r2SCAN run on Al8AsPSb6 in Amm2, +3.6% shear strain between [001] and [100] finished: energy relative to the unstrained cell = 4.986 meV/atom, shear stress = 1.621 GPa
rev-vdW-DF2 run on Ge4STe3 in Pm, -1% uniaxial strain along [001] finished: volume = 26.1 Å³/atom
rev-vdW-DF2 run on Mo4SSeTe6 in P3m1 finished: volume = 23.7 Å³/atom
PBE run on CuAlCr4S8 in F-43m, +1.5% biaxial strain in the (001) plane finished: volume = 17.9 Å³/atom
HSE06@PBE run on GaAl2P3 in I-4m2 finished: theoretical smallest direct gap = 2.603 eV
PBEsol run on HfSnS2Se2, 2D slab, +3% uniaxial strain in its plane, at right angles to a shortest lattice vector, other dimensions held finished: work function = 5.87 eV
PBEsol run on fluorite-type PtAl2 in Fm-3m finished: bulk modulus = 138 GPa
rev-vdW-DF2 run on SnCdO2 in Cm, -1.5% biaxial strain in the (010) plane, other dimensions held (remark: doubtful: the gap is so narrow that the bands may be crossed or inverted) finished: theoretical band gap = 0.02 eV
PBEsol run on ScRu2 in P63/mmc finished: energy of formation = -0.35 eV/atom
PBE+D3(BJ) run on WMoS2Se2 in P3m1, -1.5% biaxial strain in the (0001) plane finished: volume = 18.0 Å³/atom
PBEsol run on NdB6 in Pm-3m finished: density of states within about 0.2 eV of the Fermi level = 2.003 states/eV per atom, spin polarisation near the Fermi level = 96.31 %, shear modulus (Hill average) = 114.1 GPa, Young's modulus (Hill average) = 279.3 GPa, elastic constant C11 = 477.1 GPa, elastic constant C12 = 14.15 GPa; vs measured: C11 469 GPa (single crystal, 200 K, ultrasonic), C12 73 GPa (single crystal, 200 K, ultrasonic)
r2SCAN run on Si5GeN8 in Pm finished: lattice constant a = 7.659 Å, lattice constant b = 2.934 Å, lattice constant c = 7.684 Å, density = 3.603 g/cm³, mean distance to the nearest neighbour = 1.736 Å, β of the conventional cell = 119.8 °